Computed values

amorphous Si54Ba23Al12Mg11 oxide by r2SCAN with HSE06's shift (remark: a learned potential made the glass) -> calculated E$_{g}$ (Tauc) 6.39 eV, optical constant n at 633 nm 1.594
amorphous Ni58Nb42 by r2SCAN (remark: a learned potential made the glass) -> dens. 8.868 g/cc, ⟨CN⟩ 12.3, mean bond distance 2.693 Å, formation energy -0.105 eV per atom